Relaxed structures from a DFT study of the reaction O-Hf(C5H5)(NMe2)2* + O → O-HfO(C5H5)(NMe2)* + NMe2 (ligand's substitution by a radical; following O-H* + HfCp(NMe2)3 → O-Hf(C5H5)(NMe2)2* + HNMe2; the grafted Hf is bonded to two O of the surface) on hydroxylated monoclinic HfO2(-111), with 2.3 terminal OH and 2.3 bridging OH per nm²

They can include metastable forms and reference structures, such as a clean host or a free molecule. Learned potentials proposed many of the starting structures, and made any amorphous part.

A slab (C7H22Hf37NO79, net moment 1 μB), relaxed in r2SCAN+rVV10 with the first 45 atoms held:
146
Lattice="11.8704 0 0 -4.9449 11.0328 0 0 0 27.5" pbc="T T F"
H 5.751 0.775 6.004
H 0.148 4.439 6
H 6.411 8.122 6.001
O 6.536 0.742 6.556
O 0.933 4.409 6.553
O 7.196 8.091 6.554
H 7.313 2.317 6.789
H 1.708 5.995 6.787
H -3.897 9.674 6.787
O 7.827 3.063 7.194
O 2.221 6.74 7.193
O -3.384 10.418 7.194
O 10.59 0.437 7.717
O 4.985 4.115 7.717
O -0.62 7.793 7.717
O 4.18 0.523 7.891
O -1.425 4.201 7.891
O 4.84 7.878 7.891
O 1.743 1.992 8.309
Hf 9.5 2.307 8.263
O 8.008 5.67 8.308
Hf 3.895 5.984 8.263
O 2.403 9.348 8.307
Hf -1.71 9.662 8.263
Hf 6.26 0.164 8.485
O 8.253 0.694 8.528
Hf 3.756 2.563 8.468
Hf 0.655 3.841 8.484
O 2.648 4.372 8.528
Hf -1.849 6.241 8.467
Hf 6.92 7.519 8.484
O -2.957 8.05 8.527
Hf 4.416 9.918 8.467
Hf 0.508 0.409 8.787
Hf 6.774 4.087 8.787
Hf 1.168 7.764 8.787
O 5.817 2.116 9.188
O 0.213 5.793 9.187
O 6.478 9.47 9.187
O -0.556 2.245 9.378
O 5.71 5.923 9.378
O 0.104 9.6 9.378
O 8.502 3.201 9.728
O 2.897 6.879 9.728
O -2.708 10.556 9.728
O 3.693 2.744 10.434
O -1.91 6.438 10.432
O 4.357 10.121 10.432
O 6.604 0.146 10.798
O 1.011 3.817 10.786
O 7.273 7.5 10.789
O 0.207 0.299 10.936
O 6.472 3.978 10.935
O 0.866 7.661 10.945
Hf 5.493 1.971 11.294
Hf -0.111 5.651 11.285
Hf 6.15 9.335 11.292
Hf -0.267 2.269 11.541
Hf 5.994 5.953 11.542
O -1.378 4.087 11.613
O 4.886 7.769 11.619
Hf 0.385 9.634 11.618
O 4.23 0.408 11.656
O 9.625 1.683 11.673
Hf 8.512 3.492 11.748
O 4.015 5.363 11.664
Hf 2.9 7.184 11.744
O -1.588 9.026 11.679
Hf -2.685 10.839 11.76
Hf 8.355 0.122 11.982
Hf 2.76 3.8 11.969
Hf -2.851 7.468 11.98
O 1.78 1.77 12.371
O 8.037 5.467 12.356
O 2.433 9.162 12.356
O 7.232 1.955 12.507
O 1.625 5.64 12.494
O -3.971 9.312 12.494
O 4.567 3.02 12.829
O -1.052 6.663 12.834
O 5.206 10.368 12.833
O -0.273 2.535 13.569
O 5.981 6.192 13.577
O 0.337 9.812 13.657
O 8.805 3.517 13.918
O 3.2 7.196 13.906
O 2.423 3.694 14.037
O -2.38 10.835 14.012
O -3.173 7.334 14.076
O 3.09 11.026 14.081
Hf 1.477 1.67 14.506
Hf 7.74 5.358 14.497
Hf 2.096 9.04 14.503
O 6.247 8.741 14.684
O 5.596 1.426 14.824
Hf 7.586 1.929 14.82
Hf 4.506 3.256 14.784
O 0.008 5.037 14.775
Hf 2.002 5.598 14.78
Hf -1.087 6.827 14.793
Hf -3.657 9.276 14.791
Hf 5.14 10.563 14.794
O 0.22 0.093 14.977
Hf -1.262 3.435 15.026
O 6.527 3.793 15.019
Hf 4.993 7.157 15.019
O 0.921 7.409 15.044
Hf -0.623 10.914 15.265
O 9.673 1.564 15.412
O 4.058 5.268 15.424
O 3.245 1.806 15.501
O -2.344 5.321 15.575
O -1.533 8.736 15.552
O 3.94 9.007 15.569
O 0.414 2.688 16.107
O 6.69 6.421 16.104
O 1.22 10.075 16.089
H 0.953 3.43 16.483
H 7.198 7.162 16.498
H 1.71 10.814 16.529
O 1.749 4.983 16.739
O -3.814 8.832 16.735
O 7.375 1.379 16.77
O -1.297 10.748 17.134
H 8.208 1.336 17.248
H 2.591 4.873 17.192
Hf -2.074 9.061 17.625
H 1.343 7.027 17.681
H -0.285 5.315 17.804
N -0.681 7.343 18.014
H 0.889 8.733 17.95
H -2.005 5.722 18.131
C 0.697 7.704 18.255
C -0.97 5.974 18.357
H 7.054 9.543 19.177
H 0.945 7.564 19.315
H 1.924 0.493 19.357
H -0.768 5.798 19.422
C -3.798 9.441 19.514
C -2.849 10.49 19.608
C -3.156 8.235 19.838
H 8.262 7.254 19.85
C -1.617 9.934 20.008
H -0.693 10.475 20.142
C -1.802 8.541 20.157
H -1.066 7.843 20.522
